Calculated properties

OsGaTl [I4mm] | DFT (PBEsol) | mean density of states in a window of roughly ±0.2 eV centred on EF 0.222 states/eV per atom | average vF 4.902 10⁵ m/s | modulus of rigidity (Hill average) 56.82 GPa | Hill-averaged Young's modulus 145.4 GPa | stiffness matrix element C11 205.2 GPa | stiffness matrix element C12 124.3 GPa
PdRh2 [Immm] | PBEsol+DMFT | largest local d moment surviving at long times in the paramagnet 0.224 Bohr magnetons | max. instantaneous d moment 1.319 Bohr magnetons | effective mass enhancement 1.277
GaAl4Sb5 [Cm] | DFT (r2SCAN) (remark: without LO-TO splitting) | top zone-centre optical mode 323 cm⁻¹
β-selenious anhydride, -1.6% biaxial strain in the (001) plane | PBE0 | calculated energy gap 6.07 eV